## orthorhombic Ba<sub>2</sub>TiSnO<sub>6</sub> (space group Amm2, orthorhombic), neutral missing O atom (next to 2 Sn), 30-atom cell
HSE06 results
calculated widest band gap in the vicinity of the Fermi level: 1.355 eV
calculated energy of the lowest unoccupied state relative to the highest occupied state: 1.355 eV

## rhombohedral germanium(II) selenide, two-dimensional crystal, 1 layer
PBEsol results
remark: doubtful: it includes the strain energy of another functional's geometry
formation energy from the elements: -0.1 eV atom⁻¹